DyMn2O6 (P-31m, no. 162) was studied in CHGNet 0.3.0 (machine-learned potential), where its volume equals 11.8 Å³/atom.